Calculated properties

Within MACE-MPA-0 (machine-learned potential), ZnCuAgGeTe₄ (#82) is found to have a shear modulus (Hill average) of 13.51 GPa, a Young's modulus (Hill average) of 36.46 GPa, an elastic constant C11 of 50.56 GPa, an elastic constant C12 of 34.77 GPa, an elastic constant C13 of 35.03 GPa and an elastic constant C33 of 53.49 GPa.